Crystal & Symmetry & System & Theory & Remark & Result \\
\hline
Pt adatom on the terminating Si layer of the I4/mmm Pt2Si(110) slab & - & most stable bulk-truncated termination & DFT-r2SCAN & not checked against measurements & harmonic TST attempt frequency for the [-110] hop 0.65 THz; ν_imag at the saddle point (magnitude), along [-110] 0.5 THz \\
Al_ad on Al-terminated I4/mmm Al4Ca(112) & - & most stable bulk-truncated termination & DFT-r2SCAN & not checked against measurements & effective attempt frequency ν* (Vineyard) for migration across [-110] 10 THz; magnitude of the imaginary frequency at the saddle point, across [-110] 1.6 THz \\
V_Si on the Si-terminated (011) surface of MnP-type IrSi & - & most stable bulk-truncated termination & DFT-r2SCAN & not checked against measurements; the perfect crystal would probably distort at 0 K; a lower path may exist; the crystal distorts easily, so it may depend on the cell & harmonic TST attempt frequency for the [100] hop 75 THz; ν_imag at the saddle point (magnitude), along [100] 2.7 THz \\
single silicon adatom on the silicon-terminated (010) face of CrB-structured ZrSi & - & most stable bulk-truncated termination & DFT-r2SCAN & not checked against measurements & effective attempt frequency ν* (Vineyard) for migration across [001] 9.2 THz; magnitude of the imaginary frequency at the saddle point, across [001] 3.6 THz \\
Al vacancy on the Al/Ni-terminated (211) surface of CsCl-type NiAl & - & without surface reconstruction & DFT-r2SCAN & not checked against measurements & harmonic TST attempt frequency for the [01-1] hop 52 THz; ν_imag at the saddle point (magnitude), along [01-1] 2.8 THz \\
Si atom adsorbed on the mixed Si–Ti termination of FeB-type TiSi(010) & - & without surface reconstruction & DFT-r2SCAN & not checked against measurements; this ideal face wouldn't be stable in equilibrium & harmonic TST attempt frequency for the [001] hop 21 THz; ν_imag at the saddle point (magnitude), along [001] 3.8 THz \\
Si_ad on Hf/Si-terminated HfSi(001) (FeB prototype) & - & most stable bulk-truncated termination & DFT-r2SCAN & not checked against measurements; a lower path may exist; this ideal face wouldn't be stable in equilibrium & effective attempt frequency ν* (Vineyard) for migration across [010] 11 THz; magnitude of the imaginary frequency at the saddle point, across [010] 3.3 THz \\
the Nb vacancy on Al/Nb-terminated D022 Al3Nb(112) & - & ideal cut & DFT-r2SCAN & not checked against measurements; a lower path may exist; uses lower magnetic states in which it wasn't relaxed; an unusually large prefactor, for which the harmonic approximation is untested & harmonic TST attempt frequency for the [11-1] hop 1900 THz \\
the Al adatom on Al/Cu-terminated θ-CuAl2(101) & - & top atoms shifted to the lowest form found in the cut's own cell & DFT-r2SCAN & not checked against measurements; this form of the face wouldn't be stable in equilibrium; the path runs obliquely to this direction & harmonic TST attempt frequency for the [-1-11] hop 75 THz; ν_imag at the saddle point (magnitude), along [-1-11] 1.8 THz \\
Rh adatom on Rh-terminated Pnma Rh2Si(100) & - & most stable bulk-truncated termination & DFT-r2SCAN & not checked against measurements; a lower path may exist & effective attempt frequency ν* (Vineyard) for migration across [010] 4.2 THz; magnitude of the imaginary frequency at the saddle point, across [010] 2.2 THz \\
Al atom adsorbed on the mixed Al–Hf termination of CrB-type HfAl(001) & - & without surface reconstruction & DFT-r2SCAN & not checked against measurements; uses lower magnetic states in which it wasn't relaxed; this ideal face wouldn't be stable in equilibrium & harmonic TST attempt frequency for the [100] hop 12 THz; ν_imag at the saddle point (magnitude), along [100] 2.8 THz \\
single silicon adatom on the silicon-terminated (011) face of MnP-structured NiSi & - & most stable bulk-truncated termination & DFT-r2SCAN & not checked against measurements & harmonic TST attempt frequency for the [100] hop 4.9 THz; ν_imag at the saddle point (magnitude), along [100] 2.7 THz \\
Si surface vacancy on Si/Ta-terminated C40-TaSi2(11-20) & - & most stable bulk-truncated termination & DFT-r2SCAN & not checked against measurements; its lowest form is Si vacancy plus Si on Ta's site plus Ta on Si's site; this ideal face wouldn't be stable in equilibrium & harmonic TST attempt frequency for the [001] hop 25 THz; ν_imag at the saddle point (magnitude), along [001] 2.3 THz \\
surface vacancy on fcc Ir(210) & - & without surface reconstruction & DFT-r2SCAN & not checked against measurements; this ideal face wouldn't be stable in equilibrium & harmonic TST attempt frequency for the [001] hop 18 THz; ν_imag at the saddle point (magnitude), along [001] 0.5 THz \\
surface vacancy on fcc Cu(311) & - & without surface reconstruction & DFT-r2SCAN & not checked against measurements & harmonic TST attempt frequency for the [0-11] hop 12 THz; ν_imag at the saddle point (magnitude), along [0-11] 1.4 THz \\
the Cu adatom on Al-terminated C2/m CuAl(11-1) & - & top atoms shifted to the lowest form found in the cut's own cell, cell with β = 125° & DFT-r2SCAN & not checked against measurements; its lowest form is Cu on Al's site plus Al adatom; a lower form of the defect may exist; this form of the face wouldn't be stable in equilibrium; the path runs obliquely to this direction & effective attempt frequency ν* (Vineyard) for migration across [1-10] 55 THz; magnitude of the imaginary frequency at the saddle point, across [1-10] 2.1 THz \\
the Al vacancy on Al/Rh-terminated CsCl-type RhAl(211) & - & ideal cut & DFT-r2SCAN & not checked against measurements; this ideal face wouldn't be stable in equilibrium & harmonic TST attempt frequency for the [01-1] hop 19 THz; ν_imag at the saddle point (magnitude), along [01-1] 4.2 THz \\
the Pd adatom on Pd-terminated Fe2P-type Pd2Si(10-11) & - & ideal cut, lowest-energy termination & DFT-r2SCAN & not checked against measurements; the vibrations may not be converged with the k-points; the crystal distorts easily, so it may depend on the cell; may be far off, as the crystal is nearly unstable; the path runs obliquely to this direction & effective attempt frequency ν* (Vineyard) for migration across [010] 1.1 THz \\
Ni adatom on Ni/Si-terminated fluorite NiSi2(331) & - & most stable bulk-truncated termination & DFT-r2SCAN & not checked against measurements; a lower path may exist; this ideal face wouldn't be stable in equilibrium & effective attempt frequency ν* (Vineyard) for migration across [-110] 17 THz; magnitude of the imaginary frequency at the saddle point, across [-110] 3.1 THz \\
the W adatom on bcc W(110) & - & ideal cut & DFT-r2SCAN & not checked against measurements & harmonic TST attempt frequency for the [001] hop 2.8 THz; ν_imag at the saddle point (magnitude), along [001] 2.1 THz \\
Al vacancy on Al-terminated L12 Al3Zr(110) & - & most stable bulk-truncated termination & DFT-r2SCAN & not checked against measurements & effective attempt frequency ν* (Vineyard) for migration across [001] 6.3 THz; magnitude of the imaginary frequency at the saddle point, across [001] 3.5 THz \\
rhodium vacancy defect at the (001)-oriented surface of MnP-type RhSi terminated by silicon atoms & - & most stable bulk-truncated termination & DFT-r2SCAN & not checked against measurements; a lower path may exist; may depend on the cell's size; this ideal face wouldn't be stable in equilibrium & effective attempt frequency ν* (Vineyard) for migration across [010] 5.5 THz; magnitude of the imaginary frequency at the saddle point, across [010] 3.8 THz \\
Al vacancy on Al/Ni-terminated D513 Ni2Al3(01-11) & - & most stable bulk-truncated termination & DFT-r2SCAN & not checked against measurements; its lowest form is Ni vacancy plus Ni on Al's site; a lower form of the defect may exist; this ideal face wouldn't be stable in equilibrium & harmonic TST attempt frequency for the [100] hop 5.9 THz; ν_imag at the saddle point (magnitude), along [100] 1.7 THz \\
Si_ad on Lu/Si-terminated LuSi(001) (CrB prototype) & - & without surface reconstruction & DFT-r2SCAN & not checked against measurements; this ideal face wouldn't be stable in equilibrium & effective attempt frequency ν* (Vineyard) for migration across [100] 12 THz; magnitude of the imaginary frequency at the saddle point, across [100] 3.4 THz \\
Pt vacancy on Al-terminated fluorite PtAl2(111) & - & most stable bulk-truncated termination & DFT-r2SCAN & not checked against measurements & ν_HTST 59 THz; magnitude of the imaginary frequency at the transition state 1.3 THz \\
Si adatom on the Si-terminated C54 TiSi2(111) surface & - & top atoms shifted to the lowest form found in the cut's own cell, with a the shortest axis and c the longest & DFT-r2SCAN & not checked against measurements; a lower path may exist; the path runs obliquely to this direction & effective attempt frequency ν* (Vineyard) for migration across [-110] 3.7 THz; magnitude of the imaginary frequency at the saddle point, across [-110] 3.6 THz \\
the Al adatom on Al-terminated CsCl-type OsAl(111) & - & ideal cut, lowest-energy termination & DFT-r2SCAN & not checked against measurements; this ideal face wouldn't be stable in equilibrium; uses lower magnetic states in which it wasn't relaxed & ν_HTST 4.0 THz; magnitude of the imaginary frequency at the transition state 2.8 THz \\
Al vacancy on Al-terminated L12 Al3Sc(110) & - & most stable bulk-truncated termination & DFT-r2SCAN & not checked against measurements & harmonic TST attempt frequency for the [001] hop 14 THz; ν_imag at the saddle point (magnitude), along [001] 1.8 THz \\
CoSi2 & Fm-3m & Co vacancy & DFT-r2SCAN & not checked against measurements; the vibrations may not be converged with the k-points; an unusually small prefactor, for which the harmonic approximation is untested & effective attempt frequency ν* from the Vineyard formula 0.066 THz \\
Al vacancy on Au-terminated fluorite AuAl2(100) & - & most stable bulk-truncated termination & DFT-r2SCAN & not checked against measurements; its lowest form is 2 × Al vacancy plus Al adatom; a lower form of the defect may exist; this ideal face wouldn't be stable in equilibrium & ν_HTST 1.7 THz; magnitude of the imaginary frequency at the transition state 2.6 THz \\
Zr_ad on Al/Zr-terminated ZrAl(001) (CrB prototype) & - & without surface reconstruction & DFT-r2SCAN & not checked against measurements; its lowest form is Zr on Al's site plus Al adatom; a lower path may exist; may include the magnetism of the slab's underside; uses lower magnetic states in which it wasn't relaxed; this ideal face wouldn't be stable in equilibrium & effective attempt frequency ν* (Vineyard) for migration across [100] 63 THz; magnitude of the imaginary frequency at the saddle point, across [100] 1.8 THz \\
the Al adatom on Al-terminated C15 Al2Sc(111) & - & ideal cut, lowest-energy termination & DFT-r2SCAN & not checked against measurements; uses lower magnetic states in which it wasn't relaxed & ν_HTST 3.3 THz; magnitude of the imaginary frequency at the transition state 1.7 THz \\